{"compound": "CdZn3S3Te", "space_group": "P3m1, #156", "system": "+1.5% strain along [1-100], no Poisson relaxation", "method": "HSE06 hybrid DFT", "average nearest-neighbor distance [Å]": 2.425, "shortest S nearest-neighbour distance [Å]": 2.340, "longest S bond length in the first coordination shell [Å]": 2.556}
{"compound": "BaZn", "space_group": "Pm-3m, #221", "method": "DFT (PBEsol)", "electron-phonon coupling constant λ": 0.531, "mean free path l_e of conduction electrons at 300 K [nm]": 5.637}
{"compound": "Cs2Rb2BeAs2", "space_group": "R-3m, #166", "method": "BEEF-vdW", "heat of formation [eV/atom]": -0.41}
{"compound": "Pb2ZrTiO6", "space_group": "Cm, #8", "method": "MS1", "remark": "doubtful", "CBM effective mass [m_0]": 0.57}
{"compound": "Cs2SCl6", "space_group": "Fm-3m", "method": "DFT (PBEsol)", "bulk modulus B_0 [GPa]": 12}
{"compound": "Au2CuSbSe4", "space_group": "I-42m, #121", "system": "1.5 GPa", "method": "AM05", "D(E) averaged from about 0.2 eV below to about 0.2 eV above E_F [states/eV per atom]": 0.455}
{"compound": "ScMoN3", "space_group": "Cmcm, #63", "method": "DFT (PBEsol)", "bulk modulus B_0 [GPa]": 168}
{"compound": "V3Nb", "space_group": "P4/mmm, #123", "method": "HSE06 hybrid DFT", "heat of formation [eV/atom]": 0.08}
{"compound": "Sr4Sc4In3Ga", "space_group": "I4mm", "system": "-1% uniaxial strain along [110]", "method": "HISS", "volume per atom [Å³ per atom]": 31.5}
{"compound": "Y4N3", "space_group": "Pm-3m, #221", "method": "HSE06 hybrid DFT", "calculated energy band gap [eV]": 0.00}
{"compound": "SnCd4Se5", "space_group": "I-4, #82", "system": "ε_biax = +3% in the (001) plane", "method": "r2SCAN+rVV10+SOC", "volume per atom [Å³ per atom]": 30.3}
{"compound": "BS", "space_group": "P-3m1, #164", "method": "PBEsol+D3(BJ)", "volume per atom [Å³ per atom]": 13.0}
{"compound": "Rb2TlI3", "space_group": "Immm, #71", "method": "r2SCAN meta-GGA", "remark": "without LO-TO splitting", "top zone-centre optical mode [cm⁻¹]": 88}
{"compound": "Mo7Al", "space_group": "Cmmm, #65", "method": "DFT (PBEsol)", "electron-phonon resistivity at 300 K [micro-ohm cm]": 24.8}
{"compound": "MgZnCd5Te7", "space_group": "Cm, #8", "system": "3 GPa", "method": "PET-OMAD-S (machine-learned potential)", "volume per atom [Å³ per atom]": 31.1}
{"compound": "SrCoO6Br", "space_group": "P312, #149", "method": "DFT (PBEsol)", "volume per atom [Å³ per atom]": 12.4}